According to LDA on r2SCAN+rVV10 geometries, a Pca2_1 ZrO2 (010) slab in vacuum (6 cation layers) (polar direction c, surface excess of 1 O per 27 Å² on each side, as peroxo species) (remark: not checked against measurements) has a surface energy (mean of both faces, relative to the crystal and free O2 at 0 K) of 1.92 J/m², an energy relative to the bulk monoclinic (P21/c) phase and free O2 at 0 K of 574.4 meV per cation, an energy of the crystal that it was cut from relative to the bulk monoclinic (P21/c) phase of 40.1 meV per cation, an energy change from the bare film (per O added as a peroxide, taking up O2, negative if favorable) of -0.023 eV and a magnitude of the difference between its faces' vacuum levels of 0.00 eV.

At the PBEsol on r2SCAN+rVV10 geometries level, an unsupported 12-cation-layer HfO2 (110) slab cleaved from the tetragonal P42/nmc phase (Miller indices referred to a 3.6 × 3.6 × 5.2 Å cell, clean surface) (remark: not checked against measurements; it may have no barrier to the lower form; only metastable) shows a surface energy (mean of both faces) of 1.69 J/m², an energy relative to the bulk monoclinic (P21/c) phase of 363.7 meV per cation and a magnitude of the difference between its faces' vacuum levels of 0.01 eV.